Simulation summary

CdHg3Zn4Se8 in P3m1 was studied in Stillinger-Weber (force field), where its elastic constant C44 equals 19.34 GPa, its Poisson's ratio (Hill average) equals 0.319, its longitudinal speed of sound in a polycrystal equals 3.732 km/s, its transverse speed of sound in a polycrystal equals 1.925 km/s and its elastic Debye temperature equals 218.7 K. Hg3Zn2S5 in R3m was studied in PET-MAD-S 1.6 (machine-learned potential), where its elastic constant C44 equals 16.97 GPa, its Poisson's ratio (Hill average) equals 0.360, its longitudinal speed of sound in a polycrystal equals 3.691 km/s, its transverse speed of sound in a polycrystal equals 1.728 km/s and its elastic Debye temperature equals 202.7 K. Within GFN1-xTB (tight binding), Ga5P3AsSb in R3m is found to have an elastic constant C44 of 25.70 GPa, a Poisson's ratio (Hill average) of 0.310, a Vickers hardness (empirical estimate) of 4.161 GPa, a longitudinal speed of sound in a polycrystal of 4.758 km/s, a transverse speed of sound in a polycrystal of 2.498 km/s and an elastic Debye temperature of 288.4 K. LiMn2GaO4 in I-42m was studied in MACE-MPA-0 (machine-learned potential) (remark: not the ground state), where its elastic constant C44 equals 57.58 GPa, its Poisson's ratio (Hill average) equals 0.330, its longitudinal speed of sound in a polycrystal equals 5.949 km/s, its transverse speed of sound in a polycrystal equals 2.999 km/s and its elastic Debye temperature equals 426.8 K. LiSnBi in R-3m was studied in SevenNet-0 (machine-learned potential), where its elastic constant C44 equals 10.30 GPa, its Poisson's ratio (Hill average) equals 0.376, its longitudinal speed of sound in a polycrystal equals 2.575 km/s, its transverse speed of sound in a polycrystal equals 1.149 km/s and its elastic Debye temperature equals 126.3 K. Within MACE-MPA-0 (machine-learned potential), Hf2ZrWN4 in P3m1 is found to have an elastic constant C44 of 125.1 GPa, a Poisson's ratio (Hill average) of 0.280, a longitudinal speed of sound in a polycrystal of 5.774 km/s, a transverse speed of sound in a polycrystal of 3.192 km/s and an elastic Debye temperature of 470.3 K. Within PET-MAD-S 1.6 (machine-learned potential), AgInSn in P42/mmc is found to have an elastic constant C44 of 9.79 GPa, a Poisson's ratio (Hill average) of 0.420, a longitudinal speed of sound in a polycrystal of 3.066 km/s, a transverse speed of sound in a polycrystal of 1.138 km/s and an elastic Debye temperature of 131.9 K. Within EAM (force field), AgCu2Al in I-4m2 is found to have an elastic constant C44 of 48.88 GPa and a Poisson's ratio (Hill average) of 0.378. Within MACE-MPA-0 (machine-learned potential), TiAu2Zn in P4/mmm is found to have an elastic constant C44 of 67.92 GPa and a Poisson's ratio (Hill average) of 0.355. Within MACE-MPA-0 (machine-learned potential), Ta2Nb5 in R-3m is found to have an elastic constant C44 of 39.19 GPa, a Poisson's ratio (Hill average) of 0.431, a longitudinal speed of sound in a polycrystal of 4.376 km/s, a transverse speed of sound in a polycrystal of 1.525 km/s and an elastic Debye temperature of 195.8 K. Within MACE-MPA-0 (machine-learned potential), Ti4TaW3Al2 in P4mm is found to have an elastic constant C44 of 73.56 GPa, a Poisson's ratio (Hill average) of 0.306, a longitudinal speed of sound in a polycrystal of 4.964 km/s, a transverse speed of sound in a polycrystal of 2.622 km/s and an elastic Debye temperature of 343.5 K. Within SevenNet-l3i5 (machine-learned potential), Mg2HgZn3Te6 in P3m1 is found to have an elastic constant C44 of 13.09 GPa, a Poisson's ratio (Hill average) of 0.321, a longitudinal speed of sound in a polycrystal of 3.333 km/s, a transverse speed of sound in a polycrystal of 1.712 km/s and an elastic Debye temperature of 179.0 K.